* TiGeSi (space group Fdd2, no. 43), (010) surface, 8.6 Å thick film: rev-vdW-DF2 density of states within about 0.2 eV of the Fermi level 0.890 states/eV per atom
* NiSi, (001) film, t ≈ 9 Å, outermost Ni atoms replaced with Pt: r²SCAN density of states within about 0.2 eV of the Fermi level 0.292 states/eV per atom
* SnSiO4 (space group Cmmm, no. 65): PBE+D3(BJ) calculated band gap 2.15 eV
* CsInI2 (space group P-3m1): PBEsol hole mass (harmonic mean over directions) 1.241 m_e
* TiNi (space group P21/m, no. 11): PBEsol shortest distance between two atoms 2.509 Å
* MoW2NbSe8 (space group Pmm2, no. 25), substitutional Te on the Se site (next to 2 Mo and 1 W), substitution level 1/16: PBE+D3(BJ) (remark: doubtful) density of states within about 0.4 eV of the Fermi level 0.275 states/eV per atom
* Na4SSe (space group P4/mmm, no. 123), (101) surface, 7.7 Å thick film: HSE06@PBE ionization potential 4.66 eV
* VTa5C6 (space group C2/m, no. 12): LDA volume 10.5 Å³ per atom